TaIrSi2 (Pmc21) | MS2 | calculated E_gap: 0.00 eV